Simulation summary

With RPBE//PBE0-D3(BJ), we obtain for the gas-phase reaction RhH(CO)4 → Rh(CO)4 + H (remark: not checked against measurements) a molar enthalpy of reaction at 298 K of 253.4 kJ mol⁻¹.
With PW6B95-D3(BJ)//ωB97X-D3(BJ), we obtain for the addition VOCl₃(g) + HCl(g) → V(OH)Cl₄(g) (remark: not checked against measurements) an enthalpy change from reactants to products at 298 K of 80.5 kJ mol⁻¹.